Calculated properties

We ran PBEsol on a (11-20) slab of rhombohedral PbSnSeTe (space group R3m, no. 160) (4.4 Å thick film) and found that its electron affinity is 3.60 eV. When a (010) slab of orthorhombic hafnium titanate (HfTiO4) (space group P2_12_12, no. 18) (5.1 Å thick film) is calculated with PBE, the electron affinity is 3.70 eV. When the (001) surface of K2MnF4 (space group I4/mmm) (19.7 Å film) is calculated with rSCAN, the electron affinity is 0.66 eV. We ran PBE+D3(BJ) on a (100) slab of orthorhombic dirubidium trisulfide (Rb2S3) (space group Cmc2_1, no. 36) (11.0 Å thick film) and found that its electron affinity is 3.05 eV. We ran r2SCAN on a sheet of TiS2 and found that its electron affinity is 5.78 eV. When a (110) slab of tetragonal YScInN3 (space group I4mm, no. 107) (4.7 Å thick film) is calculated with LDA, the electron affinity is 3.36 eV. We ran HSE06@PBE on a 2D slab of monoclinic LiBiCl4 (space group C2/m, no. 12) (3L) and found that its electron affinity is 4.33 eV. When a (11-20) slab of rhombohedral InGaS3 (space group R3c, no. 161) (6.4 Å thick film) is calculated with PBE, the electron affinity is 5.08 eV. When a 2D slab of Pb2SeS is calculated with revTPSS, the electron affinity is 2.94 eV. We ran revPBE+D3(BJ) on a 2D slab of Bi2SeTe2 and found that its electron affinity is 4.35 eV. We ran LDA on a (010) slab of monoclinic InGaAlBSb4 (space group Cm, no. 8) (8.5 Å thick film) and found that its electron affinity is 4.18 eV. We ran r2SCAN+D3(BJ)-ATM on a (100) slab of wurtzite-derived magnesium germanium nitride (8.3 Å thick film) and found that its electron affinity is 3.28 eV.